Simulation summary

the aqueous cleavage of the Si-Si bond of Si(SiH3)2(OH)-SiH3 (a cluster model of silicon) by F⁻, 6 further explicit waters, etchant at 1 mol/L, associative path by ωB97M-V/C-PCM//B3LYP-D4 (remark: this method missed its lab check; the change with temperature is unreliable; rough, as its top isn't a saddle) → log10 of the reaction rate per bond in 1/s from the Eyring equation at 80 °C with 1 M etchant 2.9
zinc-blende GaAs [F-43m], O on As's site next to a vacancy of Ga, in its lowest form at each charge by DD-r2SCAN → trap level Et − Ev (-/0) 0.27 eV, pressure coefficient of ε(0/-1) − EV -9 meV/GPa, pressure coefficient of EC − ε(0/-1) 123 meV/GPa
gaseous Hf(NCO)2, name: bis(isocyanato)hafnium by binary-encounter-Bethe (BEB) theory on Hartree-Fock orbitals with an ωB97M-V threshold (remark: not checked against measurements; Hartree-Fock's electronic state may differ from DFT's) → Maxwellian-averaged ionization rate coefficient at an electron temperature of 2 eV 7.5e-16 m³/s, Maxwellian-averaged ionization rate coefficient at an electron temperature of 3 eV 4.1e-15 m³/s, Maxwellian-averaged ionization rate coefficient at an electron temperature of 5 eV 2e-14 m³/s, Maxwellian-averaged ionization rate coefficient at an electron temperature of 10 eV 9e-14 m³/s
free-standing (100) film of 3 cation layers cut from body-centred tetragonal (P42/mnm) ZnO, indices defined for lattice constants 5.5, 5.5, 3.3 Å, nothing adsorbed by r2SCAN+rVV10 (remark: not checked against measurements) → interlayer spacing between cation layers 1 and 2 (numbered from the surface, averaged over both faces) 2.584 Å
atomic H adsorbed on β-Si3N4(0001) with 6.0 Cl and 6.0 NH per nm², θ = 0.67 nm⁻² by r2SCAN+rVV10 → total Bader charge summed over the adsorbate atoms, net of nuclear charge -0.01 e, ΔE_vac on adsorption 0.01 eV, modulus of the adsorbate's Hirshfeld-projected spin magnetic moment 0.75 Bohr magnetons
amorphous phase of In-Ga-Zn-O with 2:2:1 cation stoichiometry, O atom (neighbours Zn at 1.91 Å (which has 4 O), Ga at 1.95 Å (6 O), Ga at 1.97 Å (4 O); 2.42 Å from the defect) at interstitial H (charge -1; as H on metal; nearest metals In at 1.8 Å, Ga at 1.9 Å, Zn at 3.3 Å, In at 3.4 Å and In at 3.4 Å) by DFT (r2SCAN) (remark: such values missed their lab check; a learned potential made the glass; usually not the lowest form at this charge; includes a lasting rearrangement of the glass) → ¹⁷O C_Q 5.07 MHz, ηQ 0.70
Ru(0001), with a full layer of H in fcc hollows, reacted XeF2 (split into Xe (with no bond to the surface), F (on Ru) and HF (with H from the slab, with no bond to the surface)), coverage 0.99 per nm² by r2SCAN on r2SCAN+rVV10 geometries (remark: other products may be lower) → work function after adsorption 5.69 eV
formation of surface-bound CH2CCHCHCHCHCC from adsorbed cyclo[CCCH2CCHCHCHCH] on the Si termination of PtSi(011) (lattice constants b < a < c) by harmonic transition-state theory on optB88-vdW//rev-vdW-DF2 (remark: the same calculation in rev-vdW-DF2 missed its lab check on barriers) → log10 of the forward rate constant in s⁻¹ at 200 °C 9.6, log10 of the forward rate constant in s⁻¹ at 300 °C 10.5, log10 of the forward rate constant in s⁻¹ at 400 °C 11.1, common logarithm of the rate constant of the back reaction in s⁻¹ at 300 °C 5.1
interstitial H in amorphous InGaZnO4 of low density (5.53 g/cm³), mean over O sites bonded to 1 In + 3 Zn by DFT (r2SCAN) (remark: a learned potential made the glass; not checked against measurements) → ΔE vs the average O site for the +1 charge state 0.05 eV
Ru_i in amorphous In2O3, charge state -1, EF at midgap, averaged over the lowest-energy site of each cell by DD-PBE0 on r2SCAN geometries (remark: not checked against measurements; a learned potential made the glass; charge or spin leaves the guest in some cells; an electronic state is unsure) → E_sol (ref. free Ru atom) -2.16 eV
the reaction BC* → B* + C* on Si-terminated tetragonal MoSi2(112) by optB88-vdW//rev-vdW-DF2 (remark: not checked against measurements; the surface itself rearranges; an adsorbed atom has sunk below the surface) → reaction energy at infinite separation of the adsorbed species 0.78 eV
slab model of the monoclinic Hf0.5Zr0.5O2 (100) surface (P21/c, free-standing, 6 cation layers), alternating Hf and Zr planes, 1 H2O adsorbed per 27 Å² cell on each surface by one-shot HSE06 on r2SCAN+rVV10 orbitals and geometries (remark: this method missed its lab check; sensitive to the arrangement of H; the k-mesh can miss a band edge) → IP (bulk VBM, average of both sides) 7.64 eV